DFT results

GaN, doped with 10^18.5 cm⁻³ Mg, grown at 1000 °C with anion share 0.8 and 10^−1 bar of hydrogen, annealed at 800 °C by VASP (PBEsol) (remark: hydrogen from H2 or its compound with the anion, whichever gives it the lower chemical potential) -> acceptor energy level 0.218 eV
sodium-doped Cu2O with a dopant concentration of 10^16.1 cm⁻³, annealed at 650 °C after growth at 1100 °C, an anion share of 1 and a hydrogen partial pressure of 10^−2 bar by VASP (PBEsol) (remark: hydrogen from H2 or its compound with the anion, whichever gives it the lower chemical potential) -> acceptor energy level 0.145 eV